[r²SCAN] amorphous InGaO_x (In/Ga = 3/1), O atom (neighbours Ga at 1.86 Å (which has 4 O), In at 2.16 Å (5 O), In at 2.26 Å (6 O); 2.71 Å from the defect) at an O vacancy holding one H (charge -1; as H on metal; the missing O was bonded to 2 In and 2 Ga; nearest metals Ga at 2.0 Å, In at 2.2 Å, In at 2.4 Å, Ga at 2.5 Å and Ga at 3.3 Å) (remark: such values missed their lab check; a learned potential made the glass; it may ionize in a larger cell; metals trap two of the electrons, and in HSE06 such forms are almost never as stable as charge +1; includes a lasting rearrangement of the glass): oxygen-17 quadrupolar coupling C_Q = 3.90 MHz, quadrupolar asymmetry = 0.18
[r2SCAN (VASP)] Ge (germanium) (space group Fd-3m, No. 227), He_i at the (111) ESF, q = 0 (remark: not checked against measurements): minimum segregation energy over sites in or beside the fault (negative for attraction) = -0.284 eV
[ωB97M-V//ωB97X-D3(BJ)] gas-phase activation of CH3CH2I by Rh(acac)(CO) to give the oxidative-addition product Rh(C2H5)(acac)I(CO), acac: acetylacetonate (remark: this method missed its lab check on activation energies; backside and radical paths weren't searched): enthalpy barrier at 298 K with respect to the free reactants on the singlet potential energy surface = -27.7 kJ/mol
[r²SCAN] beta-silicon nitride (space group P6_3/m, No. 176), hydrogen-germanium pair (H_i–Ge_Si), lowest-energy configuration for each charge state (remark: not checked against measurements): (-1/+1) thermodynamic transition level above the valence band edge = 2.31 eV, pressure dependence of the (+1/-1) level above EV, d(ET − EV)/dP = 0 meV/GPa, linear pressure coefficient of E_CBM − ε(+1/-1) = 14 meV/GPa
[RPBE ΔSCF on r2SCAN+rVV10 geometries] Ru(0001)-(2×2) with 0.25 ML of O in hcp sites, O atom (bonded to Mo, and to Ru of the surface) of intact adsorbed MoOCl4, coverage 0.99 × 10¹⁴ cm⁻² (remark: not checked against measurements; at best metastable, as a reacted form is lower): O 1s BE shift (after adding the work function of the surface without adsorbates, reference: O attached to Mo in MoOCl4 vapor) = -3.54 eV
[scalar-relativistic PBE0] isolated neutral V–Cr diatomic system, lowest potential curve found, separated-atom asymptote set to zero (remark: not checked against measurements): interaction energy ΔE_int at 0.2 Å = 10323.7 eV, interaction energy ΔE_int at 0.25 Å = 6372.6 eV, interaction energy ΔE_int at 0.3 Å = 4082.3 eV, interaction energy ΔE_int at 0.35 Å = 2730.2 eV, interaction energy ΔE_int at 0.4 Å = 1907.8 eV, interaction energy ΔE_int at 0.45 Å = 1387.2 eV
[HSE06+D3(BJ)//r2SCAN+rVV10] 4-atom Bi cluster on H-passivated Si(111) with one H per surface Si atom, lowest total energy among the structures sampled, no cluster-surface reaction (remark: the same calculation in r2SCAN+rVV10 missed its lab check; rests on an intact structure that is metastable against reacting with the surface): cluster binding energy per atom vs. separated adatoms on the surface (positive = bound) = 1.93 eV
[r2SCAN on HSE06 geometries] 4H-silicon carbide, vacancy-chlorine pair (V_Si–Cl_C), 4H polytype, charge +2, spin 3/2, on the hexagonal site of Si and the quasi-cubic site of C, about Cs symmetry, nucleus: Si with 4 C at 1.85 to 1.89 Å, 1.85 Å from the atom with the most spin, mean of 2 alike (remark: a state with opposed spins is lower; the ground state is unsure; the isotropic part lacks core polarization): ²⁹Si a_iso = 11.0 MHz, silicon-29 dipolar hyperfine coupling constant (A∥ − A_iso)/2 = 0.11 MHz